As2 In3 K1 Te2 (P-4m2) was studied in r²SCAN, where its CBM effective mass equals 0.10 m_0. Ba2 O8 Sr4 Zr1 (I4/mmm) was studied in SOGGA, where its CBM effective mass equals 0.58 m_0. Within r²SCAN, Ca1 Sn1 Sr2 Te4 (P2/m) (remark: doubtful) is found to have a CBM effective mass of 0.39 m_0. Within vdW-DF-cx, ordered In0.5Al0.5N (P3m1) is found to have a CBM effective mass of 0.16 m_0. Within TASK, Cd1 Li1 P1 (R-3m) is found to have a CBM effective mass of 0.20 m_0. MgZn2Se3 (P31m) was studied in AM05, where its CBM effective mass equals 0.13 m_0. Ag3 Sb11 (Cm) was studied in TM (remark: doubtful), where its CBM effective mass equals 0.27 m_0. Within r²SCAN, Ba2AgO2I (R-3m) is found to have a CBM effective mass of 0.88 m_0.